crystal, symmetry, theory, V/N [Å3/atom]
orthorhombic CoNi2Si6, Immm, GGA-PBE, 13.1
trigonal SnSi2, P-3m1, GGA-PBE, 25.2